First-principles data

Ca6Se3TeS2 (C2/m) by r2SCAN meta-GGA (remark: doubtful) → electron effective mass m* 0.40 m0